Bi₈Se₃ (C2/m) was studied in rVV10, where its calculated HOMO-LUMO gap equals 0.000 eV.
A neutral arsenic-site vacancy (site 1 of 4) in ordered In₀.₅Ga₀.₅As (R3) (calculated in a cell of 32 atoms) was studied in r2SCAN, where its calculated HOMO-LUMO gap equals 0.000 eV.
Substitutional silver on the cadmium site (site 2 of 6) in ordered Cd₀.₇₅Zn₀.₂₅S₀.₇₅Te₀.₂₅ (P1) (1 out of 12) was studied in HSE06, where its calculated HOMO-LUMO gap equals 0.000 eV.
Substitutional tantalum on the indium site in wurtzite indium monoarsenide (Ta doping level: 12.5%) was studied in HISS, where its calculated HOMO-LUMO gap equals 0.402 eV, its net spin magnetization integrated over the cell equals 2 μ_B and its largest atomic spin magnetic moment equals 1.228 μ_B.
Within HSE06, a neutral silicon-site vacancy (site 7 of 8) in GeSi₁₁ (Fmm2) (calculated in a cell of 36 atoms) (remark: doubtful: the moment doesn't fit the electron count, so bands are partly filled on this k-mesh) is found to have a calculated HOMO-LUMO gap of 0.000 eV, a net spin magnetization integrated over the cell of 1 μ_B and a largest atomic spin magnetic moment of 0.186 μ_B.
Substitutional carbon on the nitrogen site (site 2 of 2) in In₃NP₂ (Cm) (1 out of 6) was studied in r2SCAN, where its calculated HOMO-LUMO gap equals 0.000 eV.
Within r2SCAN+D3(BJ), HfGeSe (P4/nmm) is found to have a calculated HOMO-LUMO gap of 0.000 eV.
Rh substituting for Ga in zinc-blende GaSb (F-43m) (1 in 16) was studied in r2SCAN, where its calculated HOMO-LUMO gap equals 0.000 eV.